Task: estimate the r²SCAN result for trigonal ZnCd₂Rb₃F₉ in P3̄m1, #164.
Answer: distance to the next valence band 0.00 eV

Task: estimate the r²SCAN result for monoclinic VTlO₂F₂ in P2₁/m, #11.
Answer: distance to the next valence band 0.00 eV

Q: What does r²SCAN give for triclinic MoCaON₂ in P1, #1?
A: The distance to the next valence band is 0.24 eV.

Task: estimate the r2SCAN+rVV10 result for hexagonal SnNaN in P6₃mc, #186.
Answer: distance to the next valence band 0.28 eV

Task: estimate the r²SCAN result for triclinic Li₂U₃O₂₀P₄ in P1̄, #2.
Answer: distance to the next valence band 0.00 eV

Task: estimate the r2SCAN+rVV10 result for (N2H6)Br2·2H2O in P21/c.
Answer: distance to the next valence band 0.00 eV

Task: estimate the r²SCAN result for Na2BaNiH8 in P-3m1.
Answer: distance to the next valence band 2.24 eV

Task: estimate the r2SCAN+rVV10 result for monoclinic C₉H₁₃N₃OSSn in P2₁, #4.
Answer: distance to the next valence band 0.26 eV

Q: What does r²SCAN give for orthorhombic InSm₃S₆ in Pnnm, #58?
A: The distance to the next valence band is 0.00 eV.

Q: What does r²SCAN give for KZrVO5 in C2/c?
A: The distance to the next valence band is 0.39 eV.

Q: What does r²SCAN give for monoclinic LaRb₂CsF₆ in C2/m, #12?
A: The distance to the next valence band is 0.03 eV.

Q: What does r2SCAN+rVV10 give for rhombohedral LaTlNa₂Br₆ in R3, #146?
A: The distance to the next valence band is 0.61 eV.

Task: estimate the r²SCAN result for monoclinic Ag₃RbS₂ in C2/m, #12.
Answer: distance to the next valence band 0.01 eV

Task: estimate the r²SCAN result for tetragonal Ta₂RaK₂O₇ in I4/mmm, #139.
Answer: distance to the next valence band 0.00 eV

Q: What does r²SCAN give for tetragonal TiSrBaO₄ in I4mm, #107?
A: The distance to the next valence band is 0.02 eV.

Task: estimate the r2SCAN+rVV10 result for trigonal Ca₂BaCs₃Cl₉ in P3̄m1, #164.
Answer: distance to the next valence band 0.00 eV